Computed values

## MoCSi (I4mm), -1.6% equibiaxial strain in (001)
PET-OMat-S (machine-learned potential) results
lowest optical phonon at the zone centre (negative if imaginary): 177.8 cm⁻¹

## PbCdSeTe (R3m), at p = 4 GPa
PET-OMat-S (machine-learned potential) results
lowest optical phonon at the zone centre (negative if imaginary): 66.49 cm⁻¹

## L12 Cu3Ag (Pm-3m), +1% biaxial strain in the (001) plane
AM05 results
lowest optical phonon at the zone centre (negative if imaginary): 123.8 cm⁻¹

## TaN (tantalum mononitride) (P6$_3$/mmc)
PBE results
lowest optical phonon at the zone centre (negative if imaginary): 114.8 cm⁻¹

## RuCuAl$_4$ (P4/mmm)
PET-OMAD-S (machine-learned potential) results
lowest optical phonon at the zone centre (negative if imaginary): 113.0 cm⁻¹

## Mg$_4$SnZnO$_6$ (P2/m)
SevenNet-l3i5 (machine-learned potential) results
lowest optical phonon at the zone centre (negative if imaginary): -96.48 cm⁻¹

## SrCaHf$_2$O$_6$ (P4/mmm)
PBE results
lowest optical phonon at the zone centre (negative if imaginary): -190.1 cm⁻¹

## MnNiSb (F-43m), on the lattice of MnPtSb
PBEsol results
lowest optical phonon at the zone centre (negative if imaginary): 125.0 cm⁻¹

## Na4TiP2O9 (Cmme), +2% uniaxial strain along [001]
PBEsol results
lowest optical phonon at the zone centre (negative if imaginary): -82.79 cm⁻¹

## Cs3IBr2 (P-6m2)
PET-MAD-S 1.6 (machine-learned potential) results
lowest optical phonon at the zone centre (negative if imaginary): 31.71 cm⁻¹

## FeSe (iron(II) selenide), isolated sheet, uniaxial Δa/a$_0$ = -2%, with a the shortest lattice vector
MACE-MPA-0 (machine-learned potential) results
lowest optical phonon at the zone centre (negative if imaginary): 106.5 cm⁻¹

## Na$_3$Cl$_2$Br (I4/mmm), +1% equibiaxial strain in (110)
SevenNet-0 (machine-learned potential) results
lowest optical phonon at the zone centre (negative if imaginary): 56.74 cm⁻¹

## rock salt scandium monosulfide, -0.75% equibiaxial strain in (110)
PET-OMAD-S (machine-learned potential) results
lowest optical phonon at the zone centre (negative if imaginary): 332.5 cm⁻¹

## PAsO$_4$ (Cmcm)
PBE results
lowest optical phonon at the zone centre (negative if imaginary): -230.5 cm⁻¹

## CeGa$_3$B$_3$ (R3m)
MACE-MPA-0 (machine-learned potential) results
lowest optical phonon at the zone centre (negative if imaginary): -43.69 cm⁻¹

## rhombohedral germanium monotelluride, +2.4% [0001] uniaxial strain
PET-MAD-S 1.6 (machine-learned potential) results
lowest optical phonon at the zone centre (negative if imaginary): 118.9 cm⁻¹

## ordered Hf$_{0.75}$Ti$_{0.25}$S$_2$, isolated sheet
PBEsol results
lowest optical phonon at the zone centre (negative if imaginary): -51.76 cm⁻¹

## ordered Sn$_{0.2}$Si$_{0.8}$C (R3m), at p = 9 GPa
PBE results
lowest optical phonon at the zone centre (negative if imaginary): 97.96 cm⁻¹

## Na2TiCl6 (Fm-3m)
PET-MAD-S 1.6 (machine-learned potential) results
lowest optical phonon at the zone centre (negative if imaginary): -85.58 cm⁻¹

## scheelite SrWO4 (I41/a), +3.6% uniaxial strain along [001], other dimensions held
PBEsol results
lowest optical phonon at the zone centre (negative if imaginary): 64.83 cm⁻¹
mean electronic relative permittivity: 3.539
long-wavelength refractive index (mean over directions): 1.881
birefringence (extraordinary less ordinary index): 0.016
measured: unstrained SrWO4 (scheelite, I41/a): refractive index = 1.8765 (single crystal, at 808 nm, in the basal plane, minimum deviation prism)

## GeZn2PAs (P4mm)
PET-OMat-S (machine-learned potential) results
lowest optical phonon at the zone centre (negative if imaginary): -96.78 cm⁻¹

## FeMn2Ni (P4/mmm)
PET-OMat-S (machine-learned potential) results
remark: not the ground state
lowest optical phonon at the zone centre (negative if imaginary): 162.4 cm⁻¹

## ordered Cd$_{0.5}$Hg$_{0.5}$Te (P-4m2), +1% equibiaxial strain in (100)
Stillinger-Weber (force field) results
lowest optical phonon at the zone centre (negative if imaginary): 63.30 cm⁻¹

## ordered Sn$_{0.125}$Si$_{0.875}$ (R3), at p = 1.5 GPa
PET-OMat-S (machine-learned potential) results
lowest optical phonon at the zone centre (negative if imaginary): 79.81 cm⁻¹